Calculated properties

Q: What does transition-state theory on r2SCAN+rVV10 give for the reaction [C11H19O2]* + Hf(NMe2)4 → NMe2* + [C11H19O2]Hf(NMe2)3* (Hf(NMe2)4 = tetrakis(dimethylamido)hafnium) at a full inhibitor layer of 2,2,6,6-tetramethyl-3,5-heptanedione (enol) (bound by Hthd + OH* → C11H19O2* + H2O; 1.4 per nm²), less one molecule per cell, on amorphous SiO₂ surface with an OH density of 4.1 nm⁻² (supercell area 1.45 nm², p_gas = 10 Pa) (remark: not checked against measurements; from a constrained structure, not a true saddle; one patch of a glass that a learned potential made; the product can fall back, so it assumes a further step that takes 1 s; the slab has a lower form; with estimated vibrations)?
A: The log₁₀ of the net reaction rate per surface site (s⁻¹) at 150 °C, side reactions ignored is -28.6, the log₁₀ of the net reaction rate per surface site (s⁻¹) at 250 °C, side reactions ignored is -26.6 and the log₁₀ of the net reaction rate per surface site (s⁻¹) at 350 °C, side reactions ignored is -25.3.